First-principles data

We ran DD-r2SCAN on substitutional silicon on the hafnium site (Si_{Hf}) in monoclinic HfO₂ (net spin 0 μB at charge 0 and 1 μB at charge -1, in a metastable form at charge 0) (remark: one vibration describes it poorly; the host also self-traps holes; such values missed their lab check) and found that its free-to-bound emission linewidth at 0 K (hole capture in charge state -1) is 0.42 eV.